Computed values

HSE06 gives TiVZn4 (P4/mmm) an electronic DOS in a window of about ±0.2 eV centered on the Fermi energy of 0.403 states/eV per atom.
PBEsol gives a (110)-oriented film of Zr₂MnRh (thickness ≈ 11 Å) a cell parameter a of 4.514 Å, a b of 6.397 Å, a mean nearest-neighbor separation of 2.702 Å and a vertical height h between the lowest and highest atoms of 9.168 Å.